{"compound": "Hf2TlP3O12", "space_group": "R-3c", "system": "temperature: 300", "method": "Boltzmann equation in PET-MAD, on a structure that the potential relaxed and DFT didn't", "off-diagonal share of the lattice thermal conductivity at 300 K in an MLIP-based BTE calculation [%]": 51.11, "Γ_4ph/Γ_total of heat-carrying modes (300 K, BTE, ML potential) [%]": 24.3, "phonon MFP at 50% of cumulative κ_L at 300 K from the Boltzmann transport equation with an MLIP [nm]": 1.6, "lattice thermal conductivity along the a axis at 300 K from the Boltzmann transport equation with a machine learning interatomic potential [W/m-K]": 0.96, "bb component of the lattice thermal conductivity tensor at 300 K (BTE with MLIP force constants) [W/m-K]": 0.96, "lattice contribution to the c-axis thermal conductivity at 300 K from Boltzmann transport theory with a machine learning potential (MLP) [W/m-K]": 1.02}
{"compound": "Y3SbO3", "space_group": "C2/c", "system": "temperature: 300", "method": "Boltzmann equation in PET-MAD, on a structure that the potential relaxed and DFT didn't", "off-diagonal share of the lattice thermal conductivity at 300 K in an MLIP-based BTE calculation [%]": 14.26, "Γ_4ph/Γ_total of heat-carrying modes (300 K, BTE, ML potential) [%]": 7.8, "phonon MFP at 50% of cumulative κ_L at 300 K from the Boltzmann transport equation with an MLIP [nm]": 11.3, "lattice thermal conductivity along the a axis at 300 K from the Boltzmann transport equation with a machine learning interatomic potential [W/m-K]": 1.65, "bb component of the lattice thermal conductivity tensor at 300 K (BTE with MLIP force constants) [W/m-K]": 3.54, "lattice contribution to the c-axis thermal conductivity at 300 K from Boltzmann transport theory with a machine learning potential (MLP) [W/m-K]": 4.31}
{"compound": "ZnBeSe2 (zinc beryllium selenide)", "space_group": "I-42d", "system": "temperature: 300", "method": "Boltzmann equation in PET-MAD, on a structure that the potential relaxed and DFT didn't", "off-diagonal share of the lattice thermal conductivity at 300 K in an MLIP-based BTE calculation [%]": 0.88, "Γ_4ph/Γ_total of heat-carrying modes (300 K, BTE, ML potential) [%]": 7.7, "phonon MFP at 50% of cumulative κ_L at 300 K from the Boltzmann transport equation with an MLIP [nm]": 163.6, "lattice thermal conductivity along the a axis at 300 K from the Boltzmann transport equation with a machine learning interatomic potential [W/m-K]": 18.70, "bb component of the lattice thermal conductivity tensor at 300 K (BTE with MLIP force constants) [W/m-K]": 18.70, "lattice contribution to the c-axis thermal conductivity at 300 K from Boltzmann transport theory with a machine learning potential (MLP) [W/m-K]": 17.78}
{"compound": "CsSrSb (cesium strontium antimonide)", "space_group": "P4/nmm", "system": "temperature: 300", "method": "Boltzmann equation in PET-MAD, on a structure that the potential relaxed and DFT didn't", "off-diagonal share of the lattice thermal conductivity at 300 K in an MLIP-based BTE calculation [%]": 3.00, "Γ_4ph/Γ_total of heat-carrying modes (300 K, BTE, ML potential) [%]": 13.0, "phonon MFP at 50% of cumulative κ_L at 300 K from the Boltzmann transport equation with an MLIP [nm]": 10.3, "lattice thermal conductivity along the a axis at 300 K from the Boltzmann transport equation with a machine learning interatomic potential [W/m-K]": 1.51, "bb component of the lattice thermal conductivity tensor at 300 K (BTE with MLIP force constants) [W/m-K]": 1.51, "lattice contribution to the c-axis thermal conductivity at 300 K from Boltzmann transport theory with a machine learning potential (MLP) [W/m-K]": 0.83}
{"compound": "LaLiOTe", "space_group": "P4/nmm", "system": "temperature: 300", "method": "Boltzmann equation in PET-MAD, on a structure that the potential relaxed and DFT didn't", "off-diagonal share of the lattice thermal conductivity at 300 K in an MLIP-based BTE calculation [%]": 2.46, "Γ_4ph/Γ_total of heat-carrying modes (300 K, BTE, ML potential) [%]": 9.5, "phonon MFP at 50% of cumulative κ_L at 300 K from the Boltzmann transport equation with an MLIP [nm]": 26.9, "lattice thermal conductivity along the a axis at 300 K from the Boltzmann transport equation with a machine learning interatomic potential [W/m-K]": 7.23, "bb component of the lattice thermal conductivity tensor at 300 K (BTE with MLIP force constants) [W/m-K]": 7.23, "lattice contribution to the c-axis thermal conductivity at 300 K from Boltzmann transport theory with a machine learning potential (MLP) [W/m-K]": 3.27}
{"compound": "InRhO3", "space_group": "R3c", "system": "temperature: 300", "method": "Boltzmann equation in PET-MAD, on a structure that the potential relaxed and DFT didn't", "off-diagonal share of the lattice thermal conductivity at 300 K in an MLIP-based BTE calculation [%]": 0.83, "Γ_4ph/Γ_total of heat-carrying modes (300 K, BTE, ML potential) [%]": 3.2, "phonon MFP at 50% of cumulative κ_L at 300 K from the Boltzmann transport equation with an MLIP [nm]": 114.8, "lattice thermal conductivity along the a axis at 300 K from the Boltzmann transport equation with a machine learning interatomic potential [W/m-K]": 24.98, "bb component of the lattice thermal conductivity tensor at 300 K (BTE with MLIP force constants) [W/m-K]": 24.98, "lattice contribution to the c-axis thermal conductivity at 300 K from Boltzmann transport theory with a machine learning potential (MLP) [W/m-K]": 23.51}
{"compound": "AgFeO2 (silver iron oxide)", "space_group": "R-3m", "system": "temperature: 300, grain: 50", "method": "Boltzmann equation in PET-OMat, on a structure that the potential relaxed and DFT didn't", "off-diagonal share of the lattice thermal conductivity at 300 K in an MLIP-based BTE calculation [%]": 0.74, "Γ_4ph/Γ_total of heat-carrying modes (300 K, BTE, ML potential) [%]": 15.9, "phonon MFP at 50% of cumulative κ_L at 300 K from the Boltzmann transport equation with an MLIP [nm]": 52.0, "lattice thermal conductivity along the a axis at 300 K from the Boltzmann transport equation with a machine learning interatomic potential [W/m-K]": 16.60, "bb component of the lattice thermal conductivity tensor at 300 K (BTE with MLIP force constants) [W/m-K]": 16.60, "lattice contribution to the c-axis thermal conductivity at 300 K from Boltzmann transport theory with a machine learning potential (MLP) [W/m-K]": 25.80}
{"compound": "ZnSi2S", "space_group": "R3m", "system": "temperature: 300", "method": "Boltzmann equation in PET-MAD, on a structure that the potential relaxed and DFT didn't", "off-diagonal share of the lattice thermal conductivity at 300 K in an MLIP-based BTE calculation [%]": 0.40, "Γ_4ph/Γ_total of heat-carrying modes (300 K, BTE, ML potential) [%]": 8.4, "phonon MFP at 50% of cumulative κ_L at 300 K from the Boltzmann transport equation with an MLIP [nm]": 79.8, "lattice thermal conductivity along the a axis at 300 K from the Boltzmann transport equation with a machine learning interatomic potential [W/m-K]": 24.95, "bb component of the lattice thermal conductivity tensor at 300 K (BTE with MLIP force constants) [W/m-K]": 24.95, "lattice contribution to the c-axis thermal conductivity at 300 K from Boltzmann transport theory with a machine learning potential (MLP) [W/m-K]": 19.41}
{"compound": "Be2Li2SiS5", "space_group": "P1", "system": "temperature: 300", "method": "Boltzmann equation in PET-MAD, on a structure that the potential relaxed and DFT didn't", "off-diagonal share of the lattice thermal conductivity at 300 K in an MLIP-based BTE calculation [%]": 0.79, "Γ_4ph/Γ_total of heat-carrying modes (300 K, BTE, ML potential) [%]": 6.2, "phonon MFP at 50% of cumulative κ_L at 300 K from the Boltzmann transport equation with an MLIP [nm]": 99.8, "lattice thermal conductivity along the a axis at 300 K from the Boltzmann transport equation with a machine learning interatomic potential [W/m-K]": 15.24, "bb component of the lattice thermal conductivity tensor at 300 K (BTE with MLIP force constants) [W/m-K]": 16.26, "lattice contribution to the c-axis thermal conductivity at 300 K from Boltzmann transport theory with a machine learning potential (MLP) [W/m-K]": 15.65}
{"compound": "NiPd4O5 (nickel palladium oxide)", "space_group": "Cccm", "system": "temperature: 300", "method": "Boltzmann equation in PET-MAD, on a structure that the potential relaxed and DFT didn't", "off-diagonal share of the lattice thermal conductivity at 300 K in an MLIP-based BTE calculation [%]": 0.92, "Γ_4ph/Γ_total of heat-carrying modes (300 K, BTE, ML potential) [%]": 9.4, "phonon MFP at 50% of cumulative κ_L at 300 K from the Boltzmann transport equation with an MLIP [nm]": 121.8, "lattice thermal conductivity along the a axis at 300 K from the Boltzmann transport equation with a machine learning interatomic potential [W/m-K]": 49.60, "bb component of the lattice thermal conductivity tensor at 300 K (BTE with MLIP force constants) [W/m-K]": 40.58, "lattice contribution to the c-axis thermal conductivity at 300 K from Boltzmann transport theory with a machine learning potential (MLP) [W/m-K]": 54.97}
{"compound": "Tb4Ga2O9", "space_group": "P21/c", "system": "temperature: 300", "method": "Boltzmann equation in PET-OMat, on a structure that the potential relaxed and DFT didn't", "off-diagonal share of the lattice thermal conductivity at 300 K in an MLIP-based BTE calculation [%]": 34.00, "phonon MFP at 50% of cumulative κ_L at 300 K from the Boltzmann transport equation with an MLIP [nm]": 16.6, "lattice thermal conductivity along the a axis at 300 K from the Boltzmann transport equation with a machine learning interatomic potential [W/m-K]": 1.57, "bb component of the lattice thermal conductivity tensor at 300 K (BTE with MLIP force constants) [W/m-K]": 1.35, "lattice contribution to the c-axis thermal conductivity at 300 K from Boltzmann transport theory with a machine learning potential (MLP) [W/m-K]": 1.51}
{"compound": "MgBeCo4O8 (magnesium beryllium cobalt oxide)", "space_group": "F-43m", "system": "temperature: 300", "method": "Boltzmann equation in PET-MAD, on a structure that the potential relaxed and DFT didn't", "off-diagonal share of the lattice thermal conductivity at 300 K in an MLIP-based BTE calculation [%]": 1.25, "Γ_4ph/Γ_total of heat-carrying modes (300 K, BTE, ML potential) [%]": 2.5, "phonon MFP at 50% of cumulative κ_L at 300 K from the Boltzmann transport equation with an MLIP [nm]": 57.0, "lattice thermal conductivity along the a axis at 300 K from the Boltzmann transport equation with a machine learning interatomic potential [W/m-K]": 28.52, "bb component of the lattice thermal conductivity tensor at 300 K (BTE with MLIP force constants) [W/m-K]": 28.52, "lattice contribution to the c-axis thermal conductivity at 300 K from Boltzmann transport theory with a machine learning potential (MLP) [W/m-K]": 28.52}
{"compound": "TiGe2O6", "space_group": "P4_2/mnm", "system": "temperature: 300", "method": "Boltzmann equation in PET-MAD, on a structure that the potential relaxed and DFT didn't", "off-diagonal share of the lattice thermal conductivity at 300 K in an MLIP-based BTE calculation [%]": 3.75, "Γ_4ph/Γ_total of heat-carrying modes (300 K, BTE, ML potential) [%]": 3.7, "phonon MFP at 50% of cumulative κ_L at 300 K from the Boltzmann transport equation with an MLIP [nm]": 51.4, "lattice thermal conductivity along the a axis at 300 K from the Boltzmann transport equation with a machine learning interatomic potential [W/m-K]": 17.81, "bb component of the lattice thermal conductivity tensor at 300 K (BTE with MLIP force constants) [W/m-K]": 17.81, "lattice contribution to the c-axis thermal conductivity at 300 K from Boltzmann transport theory with a machine learning potential (MLP) [W/m-K]": 23.98}
{"compound": "Zn2Mo3O8 (zinc molybdenum oxide)", "space_group": "P6_3mc", "system": "temperature: 300", "method": "Boltzmann equation in PET-MAD, on a structure that the potential relaxed and DFT didn't", "off-diagonal share of the lattice thermal conductivity at 300 K in an MLIP-based BTE calculation [%]": 2.92, "Γ_4ph/Γ_total of heat-carrying modes (300 K, BTE, ML potential) [%]": 4.9, "phonon MFP at 50% of cumulative κ_L at 300 K from the Boltzmann transport equation with an MLIP [nm]": 52.7, "lattice thermal conductivity along the a axis at 300 K from the Boltzmann transport equation with a machine learning interatomic potential [W/m-K]": 10.86, "bb component of the lattice thermal conductivity tensor at 300 K (BTE with MLIP force constants) [W/m-K]": 10.86, "lattice contribution to the c-axis thermal conductivity at 300 K from Boltzmann transport theory with a machine learning potential (MLP) [W/m-K]": 6.23}
{"compound": "BaOs2O6 (barium osmium oxide)", "space_group": "P-31m", "system": "temperature: 300", "method": "Boltzmann equation in PET-OMat, on a structure that the potential relaxed and DFT didn't", "off-diagonal share of the lattice thermal conductivity at 300 K in an MLIP-based BTE calculation [%]": 5.66, "Γ_4ph/Γ_total of heat-carrying modes (300 K, BTE, ML potential) [%]": 8.9, "phonon MFP at 50% of cumulative κ_L at 300 K from the Boltzmann transport equation with an MLIP [nm]": 12.6, "lattice thermal conductivity along the a axis at 300 K from the Boltzmann transport equation with a machine learning interatomic potential [W/m-K]": 4.20, "bb component of the lattice thermal conductivity tensor at 300 K (BTE with MLIP force constants) [W/m-K]": 4.20, "lattice contribution to the c-axis thermal conductivity at 300 K from Boltzmann transport theory with a machine learning potential (MLP) [W/m-K]": 1.80}
{"compound": "LuCuO3", "space_group": "Pnma", "system": "temperature: 300", "method": "Boltzmann equation in PET-MAD, on a structure that the potential relaxed and DFT didn't", "off-diagonal share of the lattice thermal conductivity at 300 K in an MLIP-based BTE calculation [%]": 3.21, "Γ_4ph/Γ_total of heat-carrying modes (300 K, BTE, ML potential) [%]": 4.6, "phonon MFP at 50% of cumulative κ_L at 300 K from the Boltzmann transport equation with an MLIP [nm]": 24.1, "lattice thermal conductivity along the a axis at 300 K from the Boltzmann transport equation with a machine learning interatomic potential [W/m-K]": 4.92, "bb component of the lattice thermal conductivity tensor at 300 K (BTE with MLIP force constants) [W/m-K]": 10.04, "lattice contribution to the c-axis thermal conductivity at 300 K from Boltzmann transport theory with a machine learning potential (MLP) [W/m-K]": 9.34}